Calculated properties

Crystal, Symmetry, System, Functional, Remark, Substitution energy [eV]
rhombohedral La6Al7, "R-3m, rhombohedral", "Y-on-La substitution (16-fold site), 1 of 12 replaced", DFT-PBEsol, -, 0.10
Cs2KNiF6, Fm-3m, "Rb substituting for Cs, 1 in 8", DFT-PBEsol, doubtful, 0.12
tetragonal BaAuAl2Ge, "I4mm, tetragonal", "Sb-on-Ge substitution, 1 of 5 replaced", DFT (r2SCAN), -, -0.18
cubic perovskite BaMoO3, "Pm-3m, cubic", "La-on-Ba substitution, 1 of 8 replaced", r2SCAN-L, doubtful: it includes the strain energy of another functional's geometry, -0.13